Simulation summary

Nickel replacing dysprosium in DyPS4 (I41/acd) (Wyck. 8a, frac. coords. 0 0.25 0.38) was studied in r2SCAN with HSE06 band edges (remark: 4f levels left out), where its (−/2−) charge transition level above the VBM equals 2.20 eV, its (−/2−) charge transition level below the CBM equals 1.01 eV, its (2−/3−) charge transition level above the VBM equals 3.19 eV and its (2−/3−) charge transition level below the CBM equals 0.02 eV.